DFT results

With DFT (PBEsol), we obtain for W₂AlB₂ (Cmmm) a volume of 11 Å³/atom.
With r²SCAN+rVV10, we obtain for Cu2CSe3 (C2) a volume of 19 Å³/atom.